DFT results

Within HSEsol, KNiPS4 (P42/mnm) (+3% biaxial strain in the (001) plane) is found to have a calculated min. direct gap of 2.851 eV.
Within PBEsol, K3 Nb2 O9 Ta1 (Cm, no. 8) (remark: doubtful) is found to have a hole effective mass (harmonic mean over directions) of 1.821 mₑ.
Within r2SCAN, Cd1 Se3 Zn2 (P3m1, no. 156) (P3m1 order with 17% unlike pairs) is found to have a ρ of 5.380 g cm⁻³, a ⟨dNN⟩ of 2.495 Å, an a of 4.096 Å and a c of 20.40 Å.
WVO4 (P-6m2) was studied in vdW-DF-C09, where its mean atomic volume equals 10.8 Å³ per atom.
Within vdW-DF-cx, ordered Mg0.5Cd0.5Sn0.5Ge0.5O3 (R3, no. 146) (+1.5% biaxial strain in the (0001) plane) is found to have a calculated electronic band gap of 1.07 eV.
ordered Si1.5Ge0.5C (Cm, no. 8) (+1.5% biaxial strain in the (001) plane, other dimensions held) was studied in LDA, where its electronic DOS in a window of about ±0.4 eV centered on the Fermi energy equals 0.124 states/eV per atom.
Within LDA, ordered Si0.25Ge0.75C (P-43m, no. 215) (-3% biaxial strain in the (111) plane) is found to have an elastic strain energy of 36.91 meV per atom and a ⟨σ∥⟩ (tension positive) of -18.18 GPa.
Within SevenNet-l3i5 (machine-learned potential), Au1 Na1 O8 Re2 (I-4, no. 82) is found to have a formation energy from the elements of -1.40 eV per atom.